{"compound": "orthorhombic CaAgGa", "space_group": "Imm2, #44", "method": "DFT-r2SCAN", "silver electric field gradient (Vzz) [×10²¹ V/m²]": 9.86, "Ag quadrupolar asymmetry parameter ηQ": 0.31, "gallium electric field gradient (Vzz) [×10²¹ V/m²]": 1.68, "Ga quadrupolar asymmetry parameter ηQ": 0.76, "Ga quadrupolar coupling constant CQ (absolute value) [MHz]": 6.96, "highest zero-field quadrupole resonance frequency of the Ga nuclei [MHz]": 3.80}
{"compound": "Cs3CuCd2Cl9", "space_group": "C2/m", "method": "r2SCAN+U+rVV10", "copper electric field gradient (Vzz) [×10²¹ V/m²]": -17.6, "Cu quadrupolar asymmetry parameter ηQ": 0.01, "Cu quadrupolar coupling constant CQ (absolute value) [MHz]": 93.4, "highest zero-field quadrupole resonance frequency of the Cu nuclei [MHz]": 46.7, "cadmium electric field gradient (Vzz) [×10²¹ V/m²]": -4.71, "Cd quadrupolar asymmetry parameter ηQ": 0.08}